Simulation summary

| Compound | System | Functional | Remark | Result |
|---|---|---|---|---|
| bare a-InGaZnO₄ | surface Zn atom (bonded to 3 O, and to Cl of the adsorbate; 1.7 Å below the adsorbate-free surface's top heavy atom) beside reacted Si2Cl6 (split into Cl5Si2 (on O and Zn) and Cl (on Ga)), coverage 0.86 per nm² | r2SCAN+rVV10 | one small patch, and a learned potential made the glass; other products may be lower | length of the shortest zinc–oxygen bond 1.88 Å; maximum Zn–O bond length 1.97 Å; bond length between surface Zn and adsorbate Cl 2.48 Å |
| hydroxylated (0001) surface of wurtzite ZnO with 5.6 bridging OH groups per nm² | surface Zn atom (bonded to 3 O, and to O of the adsorbate; 1.4 Å below the adsorbate-free surface's top heavy atom) beside the adsorbed product of the step O-InMe2* + H2O → O-InMe(OH)* + CH4 (earlier: InMe3 binds at O-H and loses Me as CH4), coverage 0.92 per nm² | r2SCAN+rVV10 | the slab has an unscreened polarization field; the product may have lower forms | length of the shortest zinc–oxygen bond 1.93 Å; maximum Zn–O bond length 1.98 Å; bond length between surface Zn and adsorbate O 2.01 Å |